1. Ra (Im-3m), (110) surface, 7.2 Å film: PBEsol calculated band gap 0.00 eV
2. rutile VO2(100) surface (P42/mnm), t_film = 11.4 Å: r²SCAN (remark: doubtful) calculated band gap 0.00 eV; vs experiment: bulk VO2 (P21/c): band gap = 0.6 eV (298 K)